First-principles data

- Mo1 Re1 S4 (P6̄m2, hexagonal), P = 1 GPa: rVV10 cell volume per atom 18.1 Å³/atom
- Ag3 Br2 F1 (P3̄m1, trigonal): SevenNet-0 (machine-learned potential) formation enthalpy -0.60 eV per atom